First-principles data

Crystal  Symmetry  Case  Functional  Remark  Result
alpha-Al2O3  R-3c  Mo on Al's site, charge 0, spin 3/2, about C3 symmetry, nucleus: O with 3 Al at 1.84 to 2.02 Å and 1 Mo at 2.08 Å, 2.08 Å from the atom with the most spin, mean of 3 alike  r²SCAN on HSE06 geometries  in a test radical the isotropic part was over 25% off the all-electron value  a_iso(¹⁷O) -3.06 MHz; axial component of the ¹⁷O hyperfine tensor, (A∥ − A_iso)/2 1.42 MHz
ordered Hf0.5Zr0.5O2  Pc  F–Al defect pair (F_O–Al_Hf), polar orthorhombic phase, Hf and Zr in alternate (001) planes, charge +1, spin 1/2, on the O site with 2 Hf and 1 Zr at a mean 2.11 Å, about C1 symmetry, nucleus: O with 1 Al at 1.88 Å and 2 Zr at 2.05 to 2.22 Å, 2.65 Å from the atom with the most spin  PBEsol on HSE06 geometries  a lower, rearranged state exists  a_iso(¹⁷O) -4.85 MHz; axial component of the ¹⁷O hyperfine tensor, (A∥ − A_iso)/2 -10.1 MHz; Voronoi atomic spin population ρ 0.064 electrons
monoclinic HfO2  P2_1/c  Ti–Mg defect pair (Ti_Hf–Mg_Hf), charge -1, spin 1/2, about C1 symmetry, nucleus: O with 3 Hf at 2.05 to 2.19 Å, 2.61 Å from the atom with the most spin  DD-PBE0 on HSE06 geometries  this charge is never the stable one  a_iso(¹⁷O) -15.4 MHz; axial component of the ¹⁷O hyperfine tensor, (A∥ − A_iso)/2 -12.4 MHz; Voronoi atomic spin population ρ 0.071 electrons